Simulation summary

Compound & Space group & Case & Theory & Remark & Result \\
\hline
MnFeCo2P2 & Pmn21 & - & r²SCAN & - & magnetic moment 0.88 μB/atom \\
tetragonal TlInTe5 & No. 82 & neutral thallium self-interstitial, 28-site supercell & GGA-PBEsol & - & largest shift of a host atom 0.446 Å \\
AuInSn2 & - & thin (110)-oriented layer, thickness ≈ 7 Å, indices referred to the ordered cell, Pd substituted for the outermost In & GGA-PBE & - & work function 4.30 eV \\
orthorhombic Pb4SSeTe2 & No. 25 & neutral antisite sulfur on the tellurium sublattice (site 1 of 2), 32-atom supercell, referenced to the pure elements & r2SCAN+rVV10 & doubtful: it includes the strain energy of another functional's geometry & formation energy -0.28 eV \\
rhombohedral Hf2Ta3C5 & No. 166 & substitutional oxygen impurity at the carbon site (site 2 of 3), doped with 20% oxygen & TPSS & - & density of states within about 0.4 eV of the Fermi level 0.359 states/eV per atom \\
chalcopyrite silver gallium sulfide (110) & No. 122 & film 10.0 angstroms in thickness & PBE+D3(BJ) & - & ionization potential 5.97 eV \\
cubic aluminum phosphide (110) & - & film 9.7 angstroms in thickness & GGA-PBEsol & - & mean distance to the nearest neighbour 2.343 Å; distance between the film's outermost nuclei 8.101 Å; shortest distance between two atoms 2.320 Å \\
trigonal CdHg2S3 & No. 156 & substitutional lithium impurity at the cadmium site, site fraction 1/4 & GGA-PBE & doubtful & substitution energy -0.08 eV \\
monoclinic MgZn2CdO4 & No. 6 & - & GGA-PBEsol & - & bulk modulus 114 GPa \\
Pt2Al3 & P-3m1 & under -0.8% of biaxial strain in the (0001) plane & r²SCAN & - & density of states within about 0.4 eV of the Fermi level 0.174 states/eV per atom \\
tetragonal WTeCr2O12 & No. 75 & - & GGA-PBEsol & - & density of states within about 0.4 eV of the Fermi level 0.136 states/eV per atom \\
In3AlGa2Se6 & Cm & - & LDA & doubtful: it includes the strain energy of another functional's geometry & energy of mixing from InGaSe2 and InAlSe2 in the Cm structure -4.180 meV/atom \\
cubic TiCoBi (110) & No. 216 & film 8.4 angstroms in thickness & r²SCAN & - & mean distance to the nearest neighbour 2.411 Å; distance between the film's outermost nuclei 7.024 Å; shortest distance between two atoms 2.215 Å \\
rhombohedral AuInSe2 & No. 160 & - & LDA & - & density of states within about 0.2 eV of the Fermi level 0.223 states/eV per atom; mean Fermi velocity 3.489 10⁵ m/s \\
SiGe & Pmma & neutral Si-on-Ge antisite, 32-atom cell, Si-rich & AM05 & doubtful: it includes the strain energy of another functional's geometry & formation energy 0.00 eV \\
trigonal TiSn2SSe5 & No. 156 & neutral titanium vacancy, 36-atom supercell, referenced to the pure elements & PBE+D3(BJ) & - & formation energy 5.13 eV \\